Calculated properties

| formula | space group | case | theory | remark | result |
|---|---|---|---|---|---|
| Cu2AgRh | Pmm2 | - | DFT (PBEsol) | - | density of states N(E) averaged over approximately EF ± 0.2 eV 0.710 states/eV per atom |
| rock-salt CrC | - | under biaxial strain of -2% in the (001) plane | DFT (PBEsol) | - | calculated electronic band gap 0.00 eV |
| PtCoCaSi2 | I-4m2 | - | DFT-LDA | - | magnetic moment 0.08 μB/atom |
| C12Br8N4S2 | C2/m | - | r²SCAN+rVV10 | - | formation energy per atom 0.34 eV atom⁻¹ |
| InV3N | Pm-3m | - | PET-OMAD-S (machine-learned potential) | - | incompressibility 192 GPa |
| Ir3MoHf4 | I4/mmm | - | HSE06 hybrid DFT | - | density of states N(E) averaged over approximately EF ± 0.2 eV 0.287 states/eV per atom |
| ordered InGaS0.5Se2.5 | P-3m1 | - | rev-vdW-DF2 | doubtful: the average over energy may be far from the value at the Fermi level itself, and can even change the other way | density of states N(E) averaged over approximately EF ± 0.2 eV 0.401 states/eV per atom |
| ordered InGaSn0.5Ge0.5S3 | Amm2 | - | HSE06 hybrid DFT | - | formation energy per atom -0.31 eV atom⁻¹ |